BEEF-vdW gives the point defect Ru_Ge in L12 Fe3Ge (1 in every 8 substituted) a N(E) within ~0.4 eV of EF of 0.851 states/eV per atom, a spin polarisation in the vicinity of the Fermi level of -26.84 % and a largest atomic spin magnetic moment of 2.306 Bohr magnetons.
HISS predicts that the point defect N_As^{×} in Ti3CAsN (space group P-3m1, trigonal) (periodic cell with 48 atoms) has a N(E) within ~0.4 eV of EF of 0.270 states/eV per atom.
AM05 predicts that the point defect Lu_Y in Mg-Y-Sn compound MgY2Sn9 (space group P4/mmm, tetragonal) (1 in every 4 substituted) has a N(E) within ~0.4 eV of EF of 0.481 states/eV per atom.
r2SCAN+rVV10+SOC gives the point defect v_Hf^{×} in Hf-Zr-Ag compound HfZr4Ag (space group P4/mmm, tetragonal) (periodic cell with 24 atoms) a N(E) within ~0.4 eV of EF of 1.053 states/eV per atom.
vdW-DF3-opt1 predicts that Zr5Ni2Pt (space group P-4m2) has a N(E) within ~0.4 eV of EF of 0.950 states/eV per atom.
optB88-vdW gives La substituting for Ta (6-fold site) in Ta4AlC3 (space group P63/mmc) (4.17% La) a N(E) within ~0.4 eV of EF of 0.269 states/eV per atom.
r2SCAN predicts that full-Heusler MnFe2Si has a N(E) within ~0.4 eV of EF of 0.732 states/eV per atom, a spin polarisation in the vicinity of the Fermi level of 93.40 % and a largest atomic spin magnetic moment of 2.841 Bohr magnetons.
r2SCAN+D3(BJ) predicts that the point defect Nb_Ta (site 1 of 3) in Ti-Ta-W compound Ti5Ta5W2 (space group C2/m, monoclinic) (1 in every 15 substituted) has a N(E) within ~0.4 eV of EF of 1.256 states/eV per atom.
r2SCAN+SOC predicts that the La-Pd-Bi compound La2Pd2Bi (space group P4/mbm, tetragonal) has a N(E) within ~0.4 eV of EF of 0.573 states/eV per atom.
BEEF-vdW predicts that the point defect v_Pt^{×} in Ir-Pt-Cu-Al compound IrPtCuAl (space group F-43m, cubic) (periodic cell with 32 atoms) has a N(E) within ~0.4 eV of EF of 0.466 states/eV per atom.
HSE06 predicts that the point defect Sb_Ge (site 1 of 3) in La2Pt3HfGe4 (lanthanum platinum hafnium germanide) (space group C222, orthorhombic) (1 in every 12 substituted) has a N(E) within ~0.4 eV of EF of 0.282 states/eV per atom.
r2SCAN gives Mn4InCo7Si4 (manganese indium cobalt silicide) (space group Fd-3m, cubic) (large pair separation) a N(E) within ~0.4 eV of EF of 0.288 states/eV per atom, a spin polarisation in the vicinity of the Fermi level of 37.93 %, a total magnetization of the cell of 43.08 Bohr magnetons and a largest atomic spin magnetic moment of 3.423 Bohr magnetons.
r2SCAN gives SrCa2Zn2 (space group P4/mbm) a N(E) within ~0.4 eV of EF of 0.731 states/eV per atom.
HSE06 gives the point defect Au_Ga^{×} (site 1 of 3) in Ni-Au-Ga compound Ni4AuGa3 (space group P4/mmm, tetragonal) (periodic cell with 32 atoms) a N(E) within ~0.4 eV of EF of 0.341 states/eV per atom.
HSE06 predicts that TiTa2NbC4 (titanium tantalum niobium carbide) (space group P4mm, tetragonal) has a N(E) within ~0.4 eV of EF of 0.264 states/eV per atom.
LDA gives the point defect v_Y^{×} (site 1 of 2) in ordered YCuGe0.5Sn0.5 (space group P3m1, trigonal) (periodic cell with 24 atoms) a N(E) within ~0.4 eV of EF of 0.395 states/eV per atom.
LDA gives a neutral Y-on-Cu antisite in YPt2Cu (space group P4/mmm) (32-atom cell) (remark: doubtful) a N(E) within ~0.4 eV of EF of 0.262 states/eV per atom.
r2SCAN gives the point defect v_Ni^{×} (site 2 of 3) in Fe-Pt-Ni compound FePt2Ni5 (space group Cmmm, orthorhombic) (periodic cell with 32 atoms) a N(E) within ~0.4 eV of EF of 0.901 states/eV per atom, a spin polarisation in the vicinity of the Fermi level of -65.13 %, a total magnetization of the cell of 30.96 Bohr magnetons and a largest atomic spin magnetic moment of 3.349 Bohr magnetons.
mTASK predicts that the Hf-Zn-Al compound Hf2Zn3Al3 (space group Pmmm, orthorhombic) has a N(E) within ~0.4 eV of EF of 0.242 states/eV per atom.
PBEsol gives the point defect Pt_Au in Ti-Au compound TiAu2 (space group I4/mmm, tetragonal) (1 in every 18 substituted) a N(E) within ~0.4 eV of EF of 0.689 states/eV per atom, a spin polarisation in the vicinity of the Fermi level of 8.78 %, a total magnetization of the cell of 1.168 Bohr magnetons and a largest atomic spin magnetic moment of 0.286 Bohr magnetons.
MS-PBEl predicts that the point defect Au_Ag (11-fold site) in La-Ag-Cu compound La2Ag3Cu2 (space group C2/m, monoclinic) (1 in every 12 substituted) has a N(E) within ~0.4 eV of EF of 0.594 states/eV per atom.
PBEsol predicts that Ag2MnSbSe4 (space group Pmn21) has a N(E) within ~0.4 eV of EF of 0.308 states/eV per atom, a spin polarisation in the vicinity of the Fermi level of 76.52 %, a Voigt–Reuss–Hill shear modulus of 7.69 GPa, a Hill-averaged Young's modulus of 21.75 GPa, a largest atomic spin magnetic moment of 3.620 Bohr magnetons and a Hill-averaged Poisson ratio of 0.414.
HSE06+D3(BJ) predicts that the point defect S_Sn^{×} (site 2 of 2) in ordered NbSnS3.5Se0.5 (space group P3m1, trigonal) (periodic cell with 36 atoms) has a N(E) within ~0.4 eV of EF of 0.281 states/eV per atom.
r2SCAN+D3(BJ)-ATM+SOC predicts that the point defect v_Ir^{×} in Sr-Ir-In compound SrIr2In9 (space group P6/mmm, hexagonal) (periodic cell with 36 atoms) has a N(E) within ~0.4 eV of EF of 0.314 states/eV per atom.
r2SCAN gives the point defect Hf_Ti (3-fold site) in Ti2WC2 (titanium tungsten carbide) (space group R3m, rhombohedral) (1 in every 14 substituted) a N(E) within ~0.4 eV of EF of 0.276 states/eV per atom.
PBEsol gives D024 ZrPt3 (space group P63/mmc) a N(E) within ~0.4 eV of EF of 0.215 states/eV per atom.
GAM predicts that a neutral Si vacancy in BaCu2Si (space group R-3m) (32-atom cell) has a N(E) within ~0.4 eV of EF of 0.480 states/eV per atom.
BLYP predicts that the point defect Sn_Ga (site 2 of 3) in La-Cu-Ga-Al compound La2CuGa4Al3 (space group C222, orthorhombic) (1 in every 12 substituted) has a N(E) within ~0.4 eV of EF of 0.357 states/eV per atom.
r2SCAN gives Ca2Al3Se6 (calcium aluminum selenide) (space group C2/m, monoclinic) a N(E) within ~0.4 eV of EF of 0.353 states/eV per atom, a Voigt–Reuss–Hill shear modulus of 26.55 GPa, a Hill-averaged Young's modulus of 68.53 GPa, a Hill-averaged Poisson ratio of 0.290, an aggregate compressional wave velocity VP of 4.661 km/s and a transverse wave speed cT in a polycrystalline solid of 2.533 km/s.
LAK gives Sn2GeSi9 (space group P3m1, trigonal) a N(E) within ~0.4 eV of EF of 0.064 states/eV per atom.
SG4 predicts that the point defect In_Mg in Mg-Y-Au-Zn compound MgY4AuZn2 (space group R-3m, rhombohedral) (1 in every 4 substituted) has a N(E) within ~0.4 eV of EF of 0.825 states/eV per atom.
r2SCAN+D3(BJ) predicts that Mo3ReS6Se2 (space group Pmm2) (remark: doubtful: a reported test of magnetic order or of stability may not show what is said of it) has a N(E) within ~0.4 eV of EF of 0.264 states/eV per atom.